Al(N(CH3)2)Br adsorbed on Al-terminated D023-ZrAl3(110)
functional: r2SCAN+rVV10//rev-vdW-DF2
remark: the same calculation in rev-vdW-DF2 missed its lab check
energy of formation from Al(s), HBr(g), CH4(g), NH3(g) and H2(g): -1.32 eV

SiHI2 on Si/Ti-terminated Ti5Si3(0001)
functional: RPBE//rev-vdW-DF2
remark: the same calculation in rev-vdW-DF2 missed its lab check; the program warned about an electronic state; some starts fell apart, so it may be short-lived
ΔE_form with HI, SiH4 and H2 gases as the energy reference: -3.13 eV

atomic Si adsorbed on Si-terminated Mo3Si(110) precovered with 4.4 Cl per nm², cell cross-section 1.35 nm^2
functional: optB88-vdW//rev-vdW-DF2
remark: the same calculation in rev-vdW-DF2 missed its lab check on clean surfaces
E_form using SiH4 gas and H2 gas as references: -0.26 eV
change in E_ads with respect to the pristine surface (positive = less strongly bound): 0.13 eV

CH3C(C)NC on the Al/Co-terminated (110) surface of CoAl at an initial AlCl coverage of 3.3 nm⁻², cell cross-section 0.91 nm^2
functional: RPBE//rev-vdW-DF2
remark: the same calculation in rev-vdW-DF2 missed its lab check on clean surfaces
ΔE_form with CH4, NH3 and H2 gases as the energy reference: 6.01 eV

Ir(CH2CHCH2) on the Al/Ir-terminated (110) surface of IrAl at an initial AlCl coverage of 5.9 nm⁻², cell cross-section 1.02 nm^2
functional: RPBE//rev-vdW-DF2
remark: the same calculation in rev-vdW-DF2 missed its lab check on clean surfaces; an adsorbed state may be short-lived
energy of formation from Ir(s), CH4(g) and H2(g): 3.13 eV
change in E_ads with respect to the pristine surface (positive = less strongly bound): -0.58 eV

AlH(CH3)_ad on the Al3Sc(111) facet terminated by both Al and Sc and already bearing Cl adatoms at an areal density of 8.6 nm⁻², cell cross-section 1.16 nm^2
functional: RPBE//rev-vdW-DF2
remark: the same calculation in rev-vdW-DF2 missed its lab check on clean surfaces; an adsorbed state may be short-lived
formation energy relative to Al(s) and CH4(g): 0.36 eV

HCOO adsorbed on Rh(100)
functional: rev-vdW-DF2
remark: this method missed its lab check
ΔE_form with H2O, CH4 and H2 gases as the energy reference: 1.02 eV

SiH2I adsorbate on the Si termination of CoSi2(111) with an existing PF3 adlayer (1.8 PF3 nm⁻²), cell cross-section 1.12 nm^2
functional: rev-vdW-DF2
remark: this method missed its lab check on clean surfaces
ΔE_form with SiH4, HI and H2 gases as the energy reference: -1.78 eV
change in E_ads with respect to the pristine surface (positive = less strongly bound): 0.02 eV

cyclic C(CH3)(NCH3)N(CH3)SiH adsorbed on the Ni(111) surface
functional: RPBE//rev-vdW-DF2
remark: the same calculation in rev-vdW-DF2 missed its lab check; some starts fell apart, so it may be short-lived
energy of formation from CH4(g), NH3(g), SiH4(g) and H2(g): 5.63 eV

cyclo[CH2CH2CH2CH2CH]* on Al-terminated Ni2Al3(10-11)
functional: optB88-vdW//rev-vdW-DF2
remark: the same calculation in rev-vdW-DF2 missed its lab check
E_form using CH4 gas and H2 gas as references: 2.93 eV

SiH3SiH2/C54-TiSi2(111) (Si termination, I precoverage 5.9 nm⁻²), cell cross-section 1.36 nm^2
functional: optB88-vdW//rev-vdW-DF2
remark: the same calculation in rev-vdW-DF2 missed its lab check on clean surfaces; the layer rearranges into a higher form than its reference, and a lower one may exist; the layer has a lower arrangement that the search missed
E_form using SiH4 gas and H2 gas as references: -0.27 eV
change in E_ads with respect to the pristine surface (positive = less strongly bound): 0.21 eV

near-interfacial O_i defect in an a-Al2O3/a-In3GaZn2O8 stack, 2.4 Å into the amorphous In3GaZn2O8 from interface 1, bonded to 2 Ga + 1 O at charge +2, bonded to 2 Ga + 1 Zn at charge -2, Fermi level at the VBM of amorphous In3GaZn2O8, against O2 molecules
functional: r2SCAN
remark: one site in one model; not converged with the cell's size; not checked against measurements
defect formation energy in charge state +2: 1.33 eV

interstitial Si near the interface of SiO2 on Si3N4, 1.8 Å into the amorphous SiO2 from interface 1, bonded to 1 N + 2 O + 1 Si at charge +2, bonded to 2 O + 2 Si at charge 0, Fermi level at the VBM of amorphous Si3N4, against Si
functional: HSE06
remark: one site in one model; includes a wider rearrangement of the stack; the defect moves or rebonds away from this site; not converged with the cell's size; not checked against measurements
defect formation energy in charge state +2: -1.29 eV

interstitial hydrogen close to the interface of a-HfO2 on 1L WS2, 5.6 Å into the amorphous HfO2 from interface 2, bonded to 1 O at charge +1, bonded to 3 Hf at charge -1, Fermi level at the VBM of monolayer WS2, against H2 molecules
functional: HSE06+D3(BJ)
remark: one site in one model; its depth differs with its charge; not checked against measurements
defect formation energy in charge state +1: -2.21 eV

N on the Si site near the interface of SiO2 on Si(001), 1.5 Å into the Si from interface 2, at a site bonded to 2 O + 2 Si, Fermi level at the VBM of Si, against N2 molecules and Si
functional: r2SCAN
remark: one site in one model; not checked against measurements
defect formation energy in charge state -2: 5.75 eV

interstitial hydrogen close to the interface of a-HfO2 on 1L WSe2, 5.6 Å into the amorphous HfO2 from interface 2, bonded to 1 O at charge +1, bonded to 3 Hf at charge -1, Fermi level at the VBM of monolayer WSe2, against H2 molecules
functional: r2SCAN+rVV10
remark: one site in one model; not checked against measurements
defect formation energy in charge state +1: -0.63 eV
defect formation energy in charge state 0: 2.40 eV
defect formation energy in charge state -1: 2.00 eV

an O vacancy near the interface of Hf0.5Zr0.5O2/SiO2 on Si(001), 2.7 Å into the amorphous SiO2 from interface 2, the first interface of SiO2 with Hf0.5Zr0.5O2, at a site bonded to 2 Si, Fermi level at the VBM of Si, against O2 molecules
functional: r2SCAN
remark: one site in one model; not converged with the cell's size; not checked against measurements
defect formation energy in charge state +2: 5.91 eV

NH2NH adsorbed on a Ru(0001) slab already carrying 1.3 chd per nm², 1.59 nm² cell, chd: 1,3-cyclohexadiene
functional: RPBE//rev-vdW-DF2
remark: the same calculation in rev-vdW-DF2 missed its lab check on clean surfaces; the search may have missed a lower arrangement of the layer
E_form using NH3 gas and H2 gas as references: 1.32 eV

O_i near the SiO2/Si0.75Ge0.25(110) interface, Si0.75Ge0.25 coherently strained to Si, 0.3 Å into the amorphous SiO2 from interface 1, bonded to 2 Si at charge 0, Fermi level at the VBM of Si0.75Ge0.25, against O2 molecules
functional: HISS
remark: one site in one model; the defect moves or rebonds away from this site; not checked against measurements
defect formation energy in charge state 0: -3.64 eV

chlorine-on-oxygen substitutional defect in amorphous indium-gallium-zinc oxide (In:Ga:Zn molar ratio of 3:2:1), O site, originally CN = 3 with r(O–Ga) = 1.86, 1.95 Å and r(O–In) = 2.15 Å, EC − EF = 0, w.r.t. ½Cl2 and ½O2
functional: r2SCAN
remark: a learned potential made the glass; not checked against measurements; one site in one model; includes a lasting rearrangement of the glass
formation energy in charge state +1: 0.82 eV

CH2 adsorbed on Co/Si-terminated CoSi(100) precovered with 6.8 CH3 per nm², 1.17 nm² cell
functional: optB88-vdW//rev-vdW-DF2
remark: the same calculation in rev-vdW-DF2 missed its lab check on clean surfaces; the layer rearranges into a higher form than its reference, and a lower one may exist
E_form using CH4 gas and H2 gas as references: 1.44 eV
change in E_ads with respect to the pristine surface (positive = less strongly bound): 0.61 eV

H_i in a-In-Nb-O (In:Nb = 5:1), averaged over 3 sites with the hydroxyl O coordinated by 2 In and 1 Nb, EF at the CBM, referenced to ½H2
functional: HSE06
remark: a learned potential made the glass; not checked against measurements; single trapped electrons weren't searched, and may be lower in hybrids
formation energy in charge state +1: -0.57 eV

O vacancy close to the SiO2/Si0.25Ge0.75(001) interface, with unstrained Si0.25Ge0.75, 2.9 Å from interface 2 on the amorphous SiO2 side, site bound to 2 Si, Fermi energy at the Si0.25Ge0.75 valence band edge, chemical potential from molecular O2
functional: HSE06
remark: one site in one model; not checked against measurements
defect formation energy in charge state +2: 8.34 eV
defect formation energy in charge state +1: 8.07 eV
defect formation energy in charge state 0: 4.98 eV

interface-adjacent H interstitial in the SiO2/GaN(1-100) heterostructure, 3.3 Å into the amorphous SiO2 from interface 1, bonded to 1 O at charge +1, bonded to 1 Si at charge -1, Fermi level at the VBM of GaN, against H2 molecules
functional: HISS
remark: one site in one model; its depth differs with its charge; not checked against measurements
defect formation energy in charge state +1: -2.87 eV